Calculated properties

Formula & Case & Method & Remark & Result \\
\hline
bare amorphous InGaZnO$_{4}$ substrate & surface Zn atom (bonded to 3 O, and to F of the adsorbate; 1.6 Å below the adsorbate-free surface's top heavy atom; one of 2 alike) beside reacted ClF3 (split into ClF2 (on In and O) and F (on Zn)), adsorbate coverage of 0.86 per nm² & r2SCAN ΔSCF on r2SCAN+rVV10 geometries & its lab check passed, but had no case like this; one small patch, and a learned potential made the glass; other products may be lower & ΔE$_{B}$(Zn 2p3/2) relative to the substrate line 0.23 eV; ΔBE_initial(Zn 2p3/2) vs. substrate peak -0.17 eV; final-state (screening) contribution to the Zn 2p3/2 binding energy shift from the substrate line 0.40 eV \\
(0001)-oriented wurtzite-phase ZnO, surface-hydroxylated to 5.6 bridging OH groups/nm² & surface Zn atom (bonded to 3 O, and to S of the adsorbate; 1.3 Å below the adsorbate-free surface's top heavy atom; one of 2 alike) beside the adsorbed product of the step OH* + EtSH → SEt* + H2O, adsorbate coverage of 0.92 per nm² & r2SCAN ΔSCF on r2SCAN+rVV10 geometries & its lab check passed, but had no case like this; the slab has an unscreened polarization field; the slab's own field lowers the top's lines by roughly 0.2 eV against the substrate's; the product may have lower forms & ΔE$_{B}$(Zn 2p3/2) relative to the substrate line 0.35 eV; ΔBE_initial(Zn 2p3/2) vs. substrate peak 0.50 eV \\